Computed values

Rh(cod)Cp adsorbed on Rh(111) precovered with 3.8 NH per nm² (1.57 nm² cell, cod: 1,5-cyclooctadiene) was studied in rev-vdW-DF2 (remark: this method missed its lab check on clean surfaces; it binds differently on the clean surface), where its change in adsorption energy from the clean surface (positive if weaker) equals 0.54 eV.
Si$_3$Ge (space group P-4m2) in which Al replaces 6.25% of the Ge atoms (7.5×10²⁰ cm⁻³) (ordered alloy, neutral dopants in a periodic supercell, undoped r2SCAN lattice parameters, without SOC) was studied in HSE06 on r²SCAN geometries (remark: not checked against measurements), where its Fermi level below the valence band edge equals 0.281 eV and its Fermi level below the conduction band edge equals 1.123 eV.
Within RPBE//rev-vdW-DF2, the CHCHCC/Mo(321) adsorption system (remark: the same calculation in rev-vdW-DF2 missed its lab check) is found to have a formation energy (against CH4(g) and H2(g)) of 4.32 eV.
Within r²SCAN+rVV10, a free-standing ZrO$_2$ slab (parent phase: non-polar orthorhombic Pbcn, orientation: (111), cation layers: 5) (indexing cell 5.0 Å × 5.6 Å × 5.2 Å, H$_2$O uptake of 2 per 48 Å² per side) (remark: not checked against measurements; the Pbcn crystal isn't quite a minimum; it may have no barrier to the lower form; sensitive to the arrangement of H; only metastable; the k-mesh can miss a band edge) is found to have an electron affinity (from the bulk band edge, mean of both faces) of 2.53 eV.
Within r²SCAN+rVV10 on rescaled rev-vdW-DF2 geometries, Ru in place of one Sc atom 4.8 Å below the Sc-terminated ScSi(010) surface (axes c < a < b) (remark: the same calculation in rev-vdW-DF2 missed its lab check on pure metals; run without spin, though it may be magnetic) is found to have a substitution energy (Ru taken from solid Ru, Sc returned to solid Sc) of 1.95 eV.
The etch step (*C)3SiH + H2O(g) + H2O(g) → (*C)3Si(OH) + H2(g) + H2O(g) (H2O replacing H, with a second H2O as the proton's relay) on 4H-SiC(0001) surface with each topmost Si atom terminated by one H atom (simulation box with 0.98 nm² in-plane area) was studied in HSE06-D3(BJ)//r²SCAN+rVV10 with a ωB97M-V cluster correction (remark: r2SCAN+rVV10 missed its lab check on barriers; on the hexagonally stacked one of this polytype's two terraces), where its activation barrier (from the adsorbed state) equals 1.48 eV, its transition-state energy (relative to the separated reactants) equals 1.03 eV and its reverse barrier (from the adsorbed products) equals 2.24 eV.
Al on Ti's site in amorphous Ti38B25N37 (mean over sites) was studied in RPBE on r²SCAN geometries (remark: not checked against measurements; a learned potential made the glass), where its substitution energy (against bulk Al and bulk Ti) equals 1.59 eV.
Within PBEsol ΔSCF on r²SCAN+rVV10 geometries, a surface Hf atom (bonded to 6 O and H; 0.9 Å below the adsorbate-free surface's top heavy atom) beside reacted B2H6 (rearranged) on pristine monoclinic HfO$_2$($\bar{1}$11) (θ = 0.76 nm⁻²) (remark: its lab check passed, but had no case like this; its calibration, in a metal, may not carry over; other products may be lower; less sure for a transition metal in a compound) is found to have a core-level Hf 4f7/2 binding energy (from the vacuum level of the adsorbate-free surface, calibrated to one measured line) of 21.29 eV.
Within rev-vdW-DF2//r²SCAN+rVV10, the reaction [C3H7O]* + Hf(NMe2)4 → NMe2* + [C3H7O]Hf(NMe2)3 (Hf(NMe2)4 = tetrakis(dimethylamido)hafnium) at a full inhibitor layer of isopropanol (bound by iPrOH → C3H7O* + ½ H2; 4.0 per nm²), less one molecule per cell, on clean W(110) (1.48 nm² of surface per supercell) (remark: not checked against measurements) is found to have a reaction energy (from the separated reactants to the adsorbed products) of -0.47 eV and a reaction energy (from the separated reactants to the separated products) of -0.17 eV.
an O vacancy with added NH near the interface of amorphous HfO2 on amorphous InGa3Zn2O8 (0.7 Å into the amorphous InGa3Zn2O8 from interface 1) was studied in HSE06 hybrid DFT (remark: one site in one model), where its net spin moment (charge state +2) equals 0.00 μB.
the aqueous cleavage of the Si-Si bond of SiH(OSiH3)(SiH3)-SiH3 (a cluster model of silicon's native oxide) by water (extra explicit H2O: 3, medium: pure water, mechanism: associative) was studied in B3LYP-D4/C-PCM (remark: this method missed its lab check), where its Gibbs energy rise at 25 °C (between the two points that set ωB97M-V's barrier) equals 118.2 kJ/mol.
A surface N atom (bonded to 2 Si, and to C of the adsorbate; 0.2 Å below the adsorbate-free surface's top heavy atom) beside reacted acetic acid (split into C2H3O (on N and Si) and OH (on Si)) on clean β-Si$_3$N$_4$(0001) slab (θ = 0.67 nm⁻²) was studied in r²SCAN+rVV10 (remark: the surface is metastable, as it has a lower form; other products may be lower), where its bond length N-Si equals 1.81 Å and its bond length N-C (to the adsorbate) equals 1.33 Å.
Li diffusing by the vacancy mechanism in dititanium nitride (Ti$_2$N) [P4$_2$/mnm] (Ti-site substitutional–vacancy pair, vacancy also on the Ti site) was studied in PBEsol on r²SCAN geometries (remark: not checked against measurements; activation energies built on it missed their lab check), where its migration barrier (in all three dimensions) equals 2.29 eV and its top of the highest hop in which the guest moves (above the lowest guest-vacancy pair) equals 1.00 eV.
the gas-phase dissociative electron attachment e⁻ + nOctSH → CH3CH2CH2CH2CH2CH2CH2CH2⁻ + SH (parent molecule: 1-octanethiol) was studied in CCSD(T)//ωB97X-D3(BJ) (remark: not checked against measurements), where its thermochemical threshold energy at 0 K equals 3.08 eV.
coherently strained Ag on Au(110) was studied in rev-vdW-DF2 (remark: the same calculation in r2SCAN+rVV10 missed its lab check on wetting), where its energy per atom to add monolayer 1 from the unstrained bulk metal (negative if it wets) equals -0.13 eV, its energy per atom to add monolayer 2 from the unstrained bulk metal equals 0.03 eV, its energy per atom to add monolayer 3 from the unstrained bulk metal equals -0.04 eV, its change in surface energy from the first monolayer, against the bulk metal equals -0.18 J/m², its binding energy per atom of the first monolayer against free atoms (positive if bound) equals 2.90 eV and its energy per atom to bury the first monolayer under the substrate's top layer equals -0.01 eV.
SiC (polytype 4H, P63mc) with 7.6×10²⁰ cm⁻³ of P impurities at 1.56% occupancy of the Si sublattice (neutral dopant in a periodic supercell, quasi-cubic site with 4 C neighbors, undoped r2SCAN lattice parameters, 3m site symmetry, without SOC) was studied in TASK on r²SCAN geometries (remark: not checked against measurements; another form is close in energy, and other methods may prefer it), where its number of free electrons per dopant equals 1.
An O$_{\mathrm{F}}$ center in calcium fluoride (CaF$_2$) [Fm$\bar{3}$m] was studied in HSE06 hybrid DFT (remark: not checked against measurements), where its emission width at 300 K (electron capture at charge 0) equals 0.82 eV.
A Cr atom (bonded to 6 C) of intact adsorbed Cr(CO)6 on pristine p(2×2)-reconstructed Si(100) with buckled dimers (θ = 0.85 nm⁻²) was studied in r²SCAN+rVV10, where its shortest bond length Cr-C equals 1.80 Å, its longest bond length Cr-C equals 2.01 Å and its height above the adsorbate-free surface's top heavy atom equals 2.9 Å.
Mn diffusing by the vacancy mechanism in copper dialuminide (CuAl$_2$) [I4/mcm] (Al-site species + V_Al pair, chemical-potential range cut off by elemental precipitation or spontaneous vacancies, stability against other compounds not imposed) was studied in RPBE on r²SCAN geometries (remark: the same calculation in r2SCAN missed its lab check; an upper bound; diffusion in real samples may be far faster), where its activation energy of diffusion with equilibrium vacancies (Cu-rich) equals 1.62 eV and its activation energy of diffusion with equilibrium vacancies (Al-rich) equals 1.85 eV.
Within transition-state theory on r²SCAN+rVV10, one HCl molecule in hydrogenated amorphous silicon carbonitride (SiCN:H) with 39% H (modelled as Si36N22C28H54) (at one cell's bottleneck, centred 1.8 Å from the nearest atom of the undisturbed glass, closest contact H to H 1.83 Å) (remark: not checked against measurements; the glass is a bond-switching model; may hold only below about 10^4 Pa; for the intact gas, which may also react with the glass; what the saddle joins is unconfirmed; the top is approximate, as no saddle converged; uncertain by an order of magnitude or more; a real film may be far more permeable) is found to have a log10 of the permeability in mol/(m s Pa) (that cell's, dilute gas, 25 °C) of -16.5.
intermetallic Pt$_2$CuIn [P4/mmm] (r2SCAN-optimized geometry) was studied in PBEsol + Boltzmann transport with a constant mean free path (remark: not checked against measurements), where its transverse orbital magnetoresistance Δρ/ρ (averaged over three axes, with field times mean free path at 100 T nm) equals 2.2 %, its transverse orbital magnetoresistance Δρ/ρ (averaged over three axes, with field times mean free path at 1000 T nm) equals 58 %, its longitudinal orbital magnetoresistance Δρ/ρ (averaged over three axes, with field times mean free path at 100 T nm) equals 1.0 % and its longitudinal orbital magnetoresistance Δρ/ρ (averaged over three axes, with field times mean free path at 1000 T nm) equals 22 %.
the asymmetric 61.9° grain boundary (1 -5 5)/(-7 -1 1) (Σ17) in CsCl-type ScAl was studied in r2SCAN meta-GGA (remark: a lower structure may exist; may depend on the cell's size), where its excess volume per area equals 0.33 Å, its shortest Al-Al distance equals 2.52 Å, its shortest Al-Sc distance equals 2.73 Å and its shortest Sc-Sc distance equals 2.97 Å.
Within r2SCAN meta-GGA, an In atom (bonded to 6 O at 2.13 to 2.46 Å) in reduced-density amorphous InGaZnO$_4$ (ρ = 5.53 g cm⁻³) (defect-free, melt-quenched sample 1) (remark: such values missed their lab check, which had only other elements; a learned potential made the glass) is found to have a quadrupole coupling C_Q of ¹¹⁵In of -169 MHz and a field-gradient asymmetry η of 0.62.
The etch step (*Si)2GeF2 + HF(g) → (*Si)GeF3 + *SiH (HF breaking the Ge-Si back bond; once the site has reacted with 1 HF) on Si$_{0.5}$Ge$_{0.5}$(100)-(2×1) with one H per dimer atom (site with one Ge atom initially bonded to two F (1.74, 1.76 Å) and two Si (2.39, 2.39 Å), 1.22 nm² surface cell) was studied in r²SCAN+rVV10 (remark: this method missed its lab check on barriers; one random arrangement of the alloy), where its activation barrier (from the adsorbed state) equals 1.89 eV, its transition-state energy (relative to the separated reactants) equals 1.43 eV and its reverse barrier equals 1.77 eV.